## WC in F-43m
GGA-PBE results
density of states within about 0.2 eV of the Fermi level: 0.510 states/eV per atom
mean Fermi velocity: 4.501 10⁵ m/s
shear modulus (Hill average): 30.34 GPa
Young's modulus (Hill average): 87.64 GPa
elastic constant C11: 325.6 GPa
elastic constant C12: 231.1 GPa
measured: WC (P-6m2): shear modulus 270 GPa (ceramic, typical value); WC (hexagonal, P-6m2): Young's modulus 706 GPa

## BiRuO3 in R3c, +3% (0001) biaxial strain
WC results
density of states within about 0.2 eV of the Fermi level: 0.632 states/eV per atom